Simulation summary

Task: estimate the r2SCAN+SOC result for CaAgZnSi2 (space group No. 5).
Answer: enthalpy of formation -0.3 eV/atom